First-principles data

We ran LDA on cubic dimagnesium silicide and found that its lowest optical phonon at the zone centre (negative if imaginary) is 274.6 cm⁻¹.
We ran PET-OMat-S (machine-learned potential) on Al3Ga3P2Sb4 (P3m1, trigonal) (-1.5% uniaxial strain along [11-20]) and found that its lowest optical phonon at the zone centre (negative if imaginary) is 29.56 cm⁻¹.
We ran HSE06 on the Ca-La-Ga compound CaLaGa4 (Imm2, orthorhombic) and found that its lowest optical phonon at the zone centre (negative if imaginary) is 61.84 cm⁻¹.
We ran MACE-MPA-0 (machine-learned potential) on tin selenide (Sn2Se) (P63/mmc, hexagonal) and found that its lowest optical phonon at the zone centre (negative if imaginary) is -37.67 cm⁻¹.
We ran PBEsol on the La-Ir-Ni compound LaIr3Ni2 (P6/mmm, hexagonal) and found that its lowest optical phonon at the zone centre (negative if imaginary) is 63.69 cm⁻¹, its resistivity from phonons at 300 K (in the basal plane) is 23.27 μΩ cm, its resistivity from phonons at 300 K (along c) is 25.68 μΩ cm, its electron-phonon coupling constant λ is 0.460 and its electrons' mean free path at 300 K is 4.277 nm.
When calcium beryllium selenide (CaBeSe2) (I-42d, tetragonal) is calculated with PET-OMAD-S (machine-learned potential), the lowest optical phonon at the zone centre (negative if imaginary) is 57.66 cm⁻¹.
When Ar (argon) (Pm-3n, cubic) (at 3 GPa) is calculated with vdW-DF2 (remark: doubtful: the pseudopotential, basis or grid may have caused an error), the lowest optical phonon at the zone centre (negative if imaginary) is -44.43 cm⁻¹.
When Au2Al2S2TeSe (P1) is calculated with r2SCAN, the lowest optical phonon at the zone centre (negative if imaginary) is 36.03 cm⁻¹, the mean electronic relative permittivity is 6.543 and the long-wavelength refractive index (mean over directions) is 2.558.
When Mo6RhNi (Pm-3) is calculated with MACE-MPA-0 (machine-learned potential), the lowest optical phonon at the zone centre (negative if imaginary) is 72.02 cm⁻¹.
When HfOTe (P4/nmm) is calculated with PBEsol, the lowest optical phonon at the zone centre (negative if imaginary) is 71.62 cm⁻¹, the mean lattice thermal conductivity at 300 K is 8.676 W/(m K), the lattice thermal conductivity across the c axis at 300 K is 12.49 W/(m K), the lattice thermal conductivity along the c axis at 300 K is 1.052 W/(m K) and the mean lattice thermal conductivity at 300 K with a single isotope of each element is 8.817 W/(m K).
We ran PBEsol on YMnF6 (Fm-3m) and found that its lowest optical phonon at the zone centre (negative if imaginary) is 12.68 cm⁻¹.
We ran r2SCAN on GeSb2Se2Te2 (R-3m, rhombohedral) (+2% biaxial strain in the (10-10) plane, other dimensions held) and found that its lowest optical phonon at the zone centre (negative if imaginary) is -69.58 cm⁻¹.
We ran Stillinger-Weber (force field) on Hg2Zn2Se3Te (P3m1, trigonal) and found that its lowest optical phonon at the zone centre (negative if imaginary) is 33.45 cm⁻¹.
When ZnAsP (Cm, monoclinic) is calculated with PBEsol, the lowest optical phonon at the zone centre (negative if imaginary) is 81.36 cm⁻¹.
We ran r2SCAN on RbKBr2 (Fm-3m) (on the lattice of RbKCl2) and found that its lowest optical phonon at the zone centre (negative if imaginary) is 113.0 cm⁻¹.
When hafnium tin sulfide (HfSn4S10) (C2/m, monoclinic) is calculated with r²SCAN+rVV10, the lowest optical phonon at the zone centre (negative if imaginary) is 37.88 cm⁻¹.
We ran PBEsol on the Ta-Nb-Bi compound TaNbBi2 (Pmm2, orthorhombic) (-1% biaxial strain in the (010) plane) and found that its lowest optical phonon at the zone centre (negative if imaginary) is 40.12 cm⁻¹.
We ran PBEsol on the Mo-Co compound Mo3Co (Cmmm, orthorhombic) and found that its lowest optical phonon at the zone centre (negative if imaginary) is 59.17 cm⁻¹, its electron-phonon coupling constant λ is 0.421 and its electrons' mean free path at 300 K is 7.661 nm.
When TaO2H (R3m, rhombohedral) is calculated with rVV10, the lowest optical phonon at the zone centre (negative if imaginary) is 356.7 cm⁻¹.
When potassium bismuth titanium oxide (KBiTi2O6) (P4mm, tetragonal) is calculated with r2SCAN (remark: doubtful), the lowest optical phonon at the zone centre (negative if imaginary) is 82.73 cm⁻¹.
We ran HSE06 on MoN (molybdenum mononitride) (P63/mmc, hexagonal) and found that its lowest optical phonon at the zone centre (negative if imaginary) is 122.5 cm⁻¹.
When GeSc2STe3 (R3m, rhombohedral) (+1% biaxial strain in the (0001) plane) is calculated with r²SCAN+rVV10, the lowest optical phonon at the zone centre (negative if imaginary) is 35.26 cm⁻¹.
We ran PBEsol on In3AlSb2As2 (C2) (at 2 GPa) and found that its lowest optical phonon at the zone centre (negative if imaginary) is 40.89 cm⁻¹.
When the Cu-Sn compound CuSn2 (Pnnm, orthorhombic) (on the lattice of AuSn2) is calculated with PBEsol, the lowest optical phonon at the zone centre (negative if imaginary) is 43.78 cm⁻¹.
When Cd3HgSe3Te (P3m1, trigonal) is calculated with PBEsol, the lowest optical phonon at the zone centre (negative if imaginary) is 20.04 cm⁻¹.
We ran PBEsol on the Mo-Ru compound Mo2Ru (I4/mmm, tetragonal) and found that its lowest optical phonon at the zone centre (negative if imaginary) is 107.5 cm⁻¹.
We ran HSE06 on zirconium nickel silicide (ZrNi6Si4) (P-6m2, hexagonal) and found that its lowest optical phonon at the zone centre (negative if imaginary) is 123.3 cm⁻¹.
When BeBaSbH (P3m1, trigonal) is calculated with r2SCAN, the lowest optical phonon at the zone centre (negative if imaginary) is 106.9 cm⁻¹, the mean electronic relative permittivity is 8.941, the long-wavelength refractive index (mean over directions) is 2.990 and the birefringence (extraordinary less ordinary index) is -0.301.
When LiInTe2 (lithium indium ditelluride) (P-3m1, trigonal) (+0.75% uniaxial strain along [11-20]) is calculated with PET-OMat-S (machine-learned potential), the lowest optical phonon at the zone centre (negative if imaginary) is 74.29 cm⁻¹.
We ran PBEsol on MgZn3Se3Te (P3m1) and found that its lowest optical phonon at the zone centre (negative if imaginary) is 37.42 cm⁻¹.
When indium gallium aluminum phosphide (In3Ga3AlP7) (R3m, rhombohedral) is calculated with PBEsol, the lowest optical phonon at the zone centre (negative if imaginary) is 35.09 cm⁻¹.
When Cu2Au2Ag (C2/c) is calculated with PET-OMat-S (machine-learned potential), the lowest optical phonon at the zone centre (negative if imaginary) is 32.68 cm⁻¹.